[r²SCAN+rVV10] initially bare rutile SnO2(110), after replacing 1.6 O per nm² by S, simulation cell with a 1.29 nm² cross-section parallel to the surface (remark: sensitive to the slab's thickness): Ev of the slab's upper half relative to E_vac = -7.14 eV, E_LUMO − E_vac for the upper half of the slab = -6.44 eV
[r²SCAN+rVV10] a shorted capacitor of polar (Pca21) HfO2 (001) between Mo(110) electrodes, 8 cation planes thick, bcc Mo strained to fit the film, abrupt single-domain model, polarization counted from cubic fluorite, with 1 O removed for each outermost cation at its top interface, polarized toward the top interface, planes counted from the interface that the polarization points away from (remark: not checked against measurements): electronic density of states D(EF) in cation layer 7 = 0.053 per eV per cation, electronic density of states D(EF) in cation layer 8 = 0.38 per eV per cation
[LAK with a full core hole on r²SCAN geometries] amorphous gallium zinc oxide with an atomic Ga:Zn ratio of 1:1, O atom (neighbours Ga at 1.87 Å (which has 4 O), Ga at 1.88 Å (4 O), Zn at 1.99 Å (4 O)), quenched structure 6, no defects, broadening of 1 eV, energy axis shifted so the ZnO peak matches experiment (remark: such values missed their lab check; a learned potential made the glass): O K-edge onset energy (σ = 0.25 Mb) = 532.36 eV, centroid energy of the O K-edge absorption spectrum between 528 and 548 eV = 538.62 eV, X-ray absorption peak energy Ep (O K edge, 1st of 2 peaks) = 534.6 eV, energy of the 2nd of 2 maxima in the oxygen K-edge X-ray absorption spectrum = 536.9 eV
[HISS] oxygen vacancy (V_O) in amorphous indium gallium zinc oxide with In:Ga:Zn = 3:1:2, site-averaged value (remark: a learned potential made the glass; not checked against measurements; only 10 of 28 sites gave a value; in r2SCAN it would probably ionise first at most sites; a larger cell would probably lower r2SCAN's barrier at most sites): minimum single-hop barrier for vacancy migration, q = 0 = 2.13 eV
[DFT (r2SCAN)] cubic ZnTe, vacancy–vacancy complex (VTe–VTe), lowest-energy configuration for each charge state (remark: not checked against measurements): lowest principal value of the elastic dipole tensor for q = +2, EF = E_VBM (positive = expansive) = 3.5 eV, middle principal elastic dipole moment at charge +2, Fermi level at VBM (sign convention: positive expands the crystal) = 7.2 eV, largest principal value of the elastic dipole tensor in charge state +2 with the Fermi level at the VBM (positive for lattice expansion) = 8.4 eV
[DD-r²SCAN] cubic Y2O3, Ni atom occupying an Y lattice site (NiY), at the Y site with 6 O neighbors (average distance 2.28 Å), spin moment 2 μB in the -1 charge state and 1 μB in the -2 charge state, with the -1 charge state in a metastable structure: ε(−/2−) − Ev = 5.60 eV, Ec − ε(−/2−) = 1.21 eV
[r²SCAN+rVV10//rev-vdW-DF2] the reaction (CH3)3CNH2* → CH3C(CH2)(CH3)NH2* + H* on Ru(0001) precovered with 2.5 acac per nm², 1.59 nm² cell, acac: acetylacetonate (remark: the same calculation in rev-vdW-DF2 missed its lab check on clean surfaces' barriers): transition-state energy relative to the adsorbed reactant = 0.52 eV
[ωB97X-D3(BJ)] the transition state of the gas-phase ligand exchange Mo(CH2CHCH2)Cp(CO)2 + Al(C2H5)3 → Mo(C2H5)Cp(CO)2 + Al(CH2CHCH2)(C2H5)2, singlet path: unsigned imaginary frequency νi = 112 cm^-1, q_Hirshfeld (first reactant fragment) = 0.21 e